Task: estimate the r²SCAN result for HfZr6Zn2 (No. 2).
Answer: elastic constant C44 39.2 GPa, elastic constant C55 21.7 GPa, elastic constant C66 40.7 GPa, elastic constant C14 6.1 GPa, elastic constant C15 10.7 GPa and elastic constant C16 -8.8 GPa

Q: What does r2SCAN+U+rVV10 give for CrO(AsO4) (No. 14)?
A: The elastic constant C46 is -3.6 GPa.

Q: What does r2SCAN+U give for tetragonal Pr2NiO4 (No. 139)?
A: The elastic constant C11 is 319 GPa, the elastic constant C12 is 59.6 GPa, the elastic constant C13 is 108 GPa, the elastic constant C33 is 316 GPa, the elastic constant C44 is 73.7 GPa and the elastic constant C66 is 58.3 GPa.

Task: estimate the r²SCAN result for BaMg2Ga4 (No. 71).
Answer: elastic constant C44 3.7 GPa, elastic constant C55 18.1 GPa and elastic constant C66 21.8 GPa